Simulation summary

DFT (PBE) gives hexagonal CaZnGe [P63/mmc, no. 194] a crystal density of 4.46 g/cm³, a decomposition energy (negative if stable) of -67 meV per atom, an E_coh of 2.78 eV per atom and a DOS at EF of 0.13 per eV per atom. r2SCAN+rVV10 gives CdAs [I4/mmm] a crystal density of 5.40 g/cm³, an E_coh of 2.18 eV per atom and a DOS at EF of 0.097 per eV per atom. Experimentally, CdAs (orthorhombic, Pbca) has a density of 6.63 g/cm³. r2SCAN+rVV10 gives orthorhombic K2Ag2SiS4 [Ibam, no. 72] a crystal density of 3.31 g/cm³ and an E_coh of 3.67 eV per atom. r2SCAN meta-GGA gives tetragonal Co2NiAl4 [P4/mmm, no. 123] a crystal density of 5.22 g/cm³, a decomposition energy (negative if stable) of 71 meV per atom, an E_coh of 4.55 eV per atom and a DOS at EF of 0.41 per eV per atom. r2SCAN meta-GGA gives tetragonal NaMn2F5 [P-42m, no. 111] a crystal density of 3.53 g/cm³, a decomposition energy (negative if stable) of 298 meV per atom and an E_coh of 4.11 eV per atom. r2SCAN+rVV10 gives B1 cesium iodide a crystal density of 3.82 g/cm³ and an E_coh of 2.88 eV per atom. In experiments on CsI (Pm-3m), the cohesive energy is 124.7 kcal/mol. In experiments on CsI (cubic, Pm-3m), the density is 4.51 g/cm³ (298 K). DFT (PBE) gives rhombohedral SrPbVI6 [R3, no. 146] a crystal density of 4.40 g/cm³, a decomposition energy (negative if stable) of 23 meV per atom and an E_coh of 2.92 eV per atom. DFT (PBE) gives hexagonal La3Mg4Ag2 [P-62m, no. 189] a crystal density of 4.92 g/cm³, a decomposition energy (negative if stable) of 33 meV per atom, an E_coh of 2.84 eV per atom and a DOS at EF of 1.06 per eV per atom.